beta-Si3N4 (P63/m), Ir on Si's site, charge -2, spin 1/2, about C1 symmetry by DD-PBE0 on HSE06 geometries (remark: the ground state is unsure) → net spin on all the Ir atoms 0.64 electrons, net spin on all the N atoms 0.28 electrons, net spin on all the Si atoms 0.08 electrons